InSbTe (space group Pnma)
functional: r2SCAN+rVV10
E_f: -0.3 eV/atom